DFT results

formula, case, theory, remark, result
gaseous Mo(iPrCp)⁻, "septet, anion of: (isopropylcyclopentadienyl)molybdenum", PBE0-D3(BJ)//ωB97X-D3(BJ), -, electronic energy of the triplet relative to the septet 0.67 eV; electronic energy difference E(quintet) − E(septet) 0.58 eV
gaseous Mo(Me-amd)⁻, "septet, anion of: (N,N'-dimethylacetamidinato)molybdenum", B2GP-PLYP-D3(BJ)//ωB97X-D3(BJ), "the triplet is spin-contaminated, so the true gap may differ much; a ground state's spin is unsure", electronic energy of the triplet relative to the septet 0.51 eV